First-principles data

| Formula | Symmetry | Case | Method | Remark | Result |
|---|---|---|---|---|---|
| indium tantalate (InTaO4) | C2 | - | PBEsol | - | ΔH_f -2.40 eV/atom |
| NbRh | P4/mmm | Pb substituting for Nb, 1 in 16 | mBEEF | doubtful: it includes the strain energy of another functional's geometry | substitution energy 1.02 eV |
| Pd2AuSn4 | R-3m | - | HSE06 | - | theoretical bandgap 0.00 eV |
| BaNiCu2 | R3m | (11-20) surface plane, 10.4 Å slab | PBEsol | - | electronic DOS in a window of about ±0.2 eV centered on the Fermi energy 0.555 states/eV per atom |
| SrCdH4F8 | F222 | - | PBEsol | doubtful | m_h* (harmonic average over directions) 9.278 m_e |
| alpha-SrGeP2O8 | - | neutral interstitial H (H_i), cell size N_atoms = 48 | DD-PBE0 | doubtful | theoretical max. energy gap near E_F 3.617 eV |
| Cd4HgSeTe4 | Cm | - | HISS | - | m_e* 0.09 m_e |
| CaTi2O4 | Cmcm | - | optB88-vdW | - | electronic DOS in a window of about ±0.4 eV centered on the Fermi energy 0.445 states/eV per atom |
| Ca2Pt3AuGe4 | C222 | As substituting for Ge (site 1 of 3), 1 in 12 | r²SCAN | - | substitution energy 0.12 eV |
| Au2Ag4InSn3 | Amm2 | - | r²SCAN | - | theoretical bandgap 0.00 eV |
| BaMg5Ga2 | Immm | (100) surface plane, 11.2 Å slab | PET-MAD-S 1.6 (machine-learned potential) | - | surface formation energy 0.82 J/m² |
| Mo6GaSi | Pm-3 | Al substituting for Si, 1 in 4 | N12 | doubtful: it includes the strain energy of another functional's geometry | substitution energy 0.59 eV |